Nb6AlSi2C3 (space group Cmcm) by DFT (r2SCAN) (remark: doubtful: the average over energy may be far from the value at the Fermi level itself, and can even change the other way) → electronic DOS in a window of about ±0.4 eV centered on the Fermi energy 0.377 states/eV per atom
Ta3Nb4N7 (space group I4/mmm), Bi substituting for Nb (site 1 of 2), 12.5% Bi by DFT-PBEsol → electronic DOS in a window of about ±0.4 eV centered on the Fermi energy 0.398 states/eV per atom
ordered Hf0.5Zr0.5As0.5P0.5 (space group P-6m2), S replacing P (S_{P}), 1/8 substitution by DFT-PBEsol → electronic DOS in a window of about ±0.4 eV centered on the Fermi energy 0.268 states/eV per atom
FeNiGe (space group P-62m) by hybrid DFT (HSE06) → electronic DOS in a window of about ±0.4 eV centered on the Fermi energy 0.288 states/eV per atom, spin polarisation near the Fermi level -12.89 %, max. atomic spin moment ms 3.096 Bohr magnetons
Ir2CuZn5 (space group I4/mmm), Pd substituting for Ir, 1 in 8 by DFT-PBEsol → electronic DOS in a window of about ±0.4 eV centered on the Fermi energy 0.351 states/eV per atom
PdIn (space group Pm-3m), Ta replacing In (Ta_{In}), 1/16 substitution by optB86b-vdW → electronic DOS in a window of about ±0.4 eV centered on the Fermi energy 0.445 states/eV per atom
Sc2Pt4ZnSi3 (space group P-4m2), neutral Pt interstitial, 30-atom cell by DFT-PBEsol → electronic DOS in a window of about ±0.4 eV centered on the Fermi energy 0.558 states/eV per atom
Sr2Cu3O5 (space group Cmmm), C replacing O (C_{O}) (site 1 of 3), x_C = 10% by SCAN+rVV10 → electronic DOS in a window of about ±0.4 eV centered on the Fermi energy 0.301 states/eV per atom